Simulation summary

## GaPRu₂ [P2₁, monoclinic], -2% uniaxial strain along [001]
GGA-PBEsol results
lattice constant a: 4.757 Å
lattice constant b: 4.792 Å
lattice constant c: 4.708 Å
density: 9.395 g/cm³
mean distance to the nearest neighbour: 2.335 Å
shortest distance from Ru to its first shell of neighbours: 2.292 Å

## Na3TaNb2O9 [P-3m1], at 5 GPa
GGA-PBE results
lattice constant a: 5.575 Å
lattice constant c: 6.828 Å
density: 5.237 g/cm³
mean distance to the nearest neighbour: 2.132 Å
shortest distance from Na to its first shell of neighbours: 2.779 Å
longest distance from Na to its first shell of neighbours: 2.798 Å

## rhombohedral BiFeO₃
GGA-PBE results
lattice constant a: 5.619 Å
lattice constant c: 14.02 Å
density: 8.127 g/cm³
mean distance to the nearest neighbour: 2.025 Å
experiment: a = 5.57, c = 13.9 Å (rhombohedrally distorted perovskite, 298 K, hexagonal axes), density = 8.37 g/cm³

## NiPt₂Si₄Ti [Pm, monoclinic]
GGA-PBEsol results
lattice constant a: 5.465 Å
lattice constant b: 3.479 Å
lattice constant c: 6.040 Å
density: 8.807 g/cm³
mean distance to the nearest neighbour: 2.397 Å
β of the conventional cell: 90.06 °